Simulation summary

We ran SG4 on Hf5CuPb3 in P63/mcm and found that its near-Fermi-level density of states (DOS, window half-width ≈ 0.4 eV) is 0.728 states/eV per atom.
When Se replacing Cl in Ga<sub>4</sub>La<sub>3</sub>Cl in I4/mcm (1 in every 4 substituted) is calculated with optPBE-vdW, the near-Fermi-level density of states (DOS, window half-width ≈ 0.4 eV) is 0.407 states/eV per atom.